First-principles data

PBEsol ΔSCF on r²SCAN+rVV10 geometries gives a C atom (bonded to O and W, and to 2 Si and Ti of the surface; one of 2 alike) of intact adsorbed W(CO)6 on bare C54-TiSi2(001) (coverage 0.64 per nm²) (remark: its lab check passed, but had no case like this; the thin slab distorts; the surface is metastable, as it has a lower form; at best metastable, as a reacted form is lower) a core-level C 1s binding energy (from the Fermi level, calibrated to one measured line) of 284.35 eV.
LAK on r²SCAN geometries gives an O atom (bonded to 1 In, 1 Ga and 1 Zn at 1.92 to 2.07 Å) in amorphous InGaZnO$_{4}$ quenched at 270 K/ps (defect-free, quenched sample 7) (remark: such values missed their lab check; a learned potential made the glass; the sign means little, as η is near 1) a quadrupole coupling C_Q of ¹⁷O of -5.34 MHz.
CCSD(T)//PBE0-D3(BJ) gives the gas-phase reaction AlH2(Me-amd) → AlH2(CH3NC(CH3)NCH2) + H (Me-amd: N,N'-dimethylacetamidinate) (remark: not checked against measurements) a reaction enthalpy at 298 K of 370.3 kJ/mol.
transition-state theory on r²SCAN+rVV10 gives the reaction Ge-H* + BCl3 → Ge-Cl* + BHCl2 on Ge(100)-(2×1), with one H on each dimer atom (1.28 nm² cell, gas at 10 Pa) (remark: this method missed its lab check on sticking probabilities) a log10 of the net rate per site in s⁻¹, ignoring competing reactions (150 °C) of -2.9, a log10 of the net rate per site in s⁻¹, ignoring competing reactions (250 °C) of -2.3, a log10 of the net rate per site in s⁻¹, ignoring competing reactions (350 °C) of -1.8 and a log10 of the net rate per site in s⁻¹, ignoring competing reactions (450 °C) of -1.5.
RPBE//rev-vdW-DF2 gives CH$_{3}$I on the Al/Rh-terminated (110) surface of RhAl (remark: the same calculation in rev-vdW-DF2 missed its lab check on binding energies) a harmonic free energy of adsorption at 10 Pa (200 °C) of 0.85 eV, a harmonic free energy of adsorption at 10 Pa (300 °C) of 1.07 eV and a harmonic free energy of adsorption at 10 Pa (400 °C) of 1.29 eV.
HSE06 predicts that a Hf atom (bonded to 5 O at 1.97 to 2.24 Å and 1 As at 2.91 Å; 1.9 Å into the amorphous HfO2 from the interface) in a stack of HfO$_{2}$-on-GaAs heterostructure with (110) substrate orientation (remark: one small model of the interface) has an intrinsic-atomic-orbital (IAO) charge of Hf (ground state) of 1.53 e.
LAK + Boltzmann transport with a constant relaxation time predicts that In$_{4}$Rh$_{2}$Sc$_{5}$ [Pbam, no. 55] (r2SCAN structure, axes c < a < b) (remark: the same calculation in r2SCAN missed its lab check on Hall coefficients for a constant mean free path; a component's sign depends on the scattering that is assumed; so anisotropic that a polycrystal's value can lie far from the mean) has an ordinary weak-field Hall coefficient at 295 K (negative if electron-like) (field along a) of -1.12 ×10⁻¹⁰ m³/C, an ordinary weak-field Hall coefficient at 295 K (negative if electron-like) (field along b) of -0.783 ×10⁻¹⁰ m³/C, an ordinary weak-field Hall coefficient at 295 K (negative if electron-like) (field along c) of -6.82 ×10⁻¹⁰ m³/C and an ordinary weak-field Hall coefficient at 295 K (negative if electron-like) (averaged over directions) of -2.91 ×10⁻¹⁰ m³/C.
r2SCAN gives (O$_{2}$)_i in amorphous In–Ga–Zn–O (In:Ga:Zn = 4:2:3) (at a site beside a void where it rests at charge 0 as a triplet O2 molecule, with O bonded to no metal, and O bonded to In at 2.59 Å) (remark: a learned potential made the glass; not checked against measurements, and a related check on crystals missed; one site in one model) a transition level below conduction band (0/-2) of 0.45 eV.
harmonic transition-state theory on optB88-vdW//rev-vdW-DF2 gives the reaction Ru(tmm)(CO)3* → Ru(CH2C(CH)CH2)(CO)3* + H* on Ru(0001) precovered with 7.5 NH per nm² (1.59 nm² cell, tmm: trimethylenemethane) (remark: the same calculation in rev-vdW-DF2 missed its lab check on clean surfaces' barriers; may be too fast, as any rise to the separated fragments isn't counted) a log10 of the forward rate constant in s⁻¹ (200 °C) of 9.0, a log10 of the forward rate constant in s⁻¹ (300 °C) of 9.7, a log10 of the forward rate constant in s⁻¹ (400 °C) of 10.2 and a log10 of the reaction probability per collision from the gas (300 °C, if the layer doesn't block it) of 0.0.
r2SCAN gives silver substituting for hafnium in monoclinic HfO$_{2}$ [P2$_{1}$/c, no. 14] (charge -1, atom: O with 3 Hf at 2.04 to 2.16 Å, 3.0 Å from the defect) a Bader charge of O (ground state) of -1.31 e and a change in the Bader charge of O (from the perfect crystal) of 0.04 e.
HSE06 ΔSCF on r²SCAN geometries predicts that interstitial oxygen in zincite (ZnO) (charge 0, atom: Zn with 4 O at 1.93 to 1.97 Å, 1.9 Å from the defect) (remark: such values missed their lab check, which had only other elements) has a core-level Zn 2p binding-energy shift (relative to the perfect crystal) of 0.04 eV.
RPBE predicts that SiH$_{3}$ adsorbed on the bare (111) facet of Cu (coverage 1.14 per nm², intact) (remark: the same calculation in r2SCAN+rVV10 missed its lab check) has an adsorption energy (negative if bound) of -1.69 eV.